Computed values

- c-BN, cobalt atom occupying a boron lattice site: HSE06 distance from the Co atom to its nearest neighbour, N (charge -1) 1.80 Å, displacement of the Co atom from the lattice site (charge -1) 0.00 Å
- Al3YN4 (Cm, monoclinic), cobalt atom occupying an aluminum lattice site, ordered alloy, Wyckoff position 2a, coordinated by 4 N at an average distance of 1.96 Å: r²SCAN distance from the Co atom to its nearest neighbour, N (charge -1) 2.01 Å, displacement of the Co atom from the lattice site (charge -1) 0.07 Å, distance from the Co atom to its nearest neighbour, N (charge -2) 1.95 Å, displacement of the Co atom from the lattice site (charge -2) 0.58 Å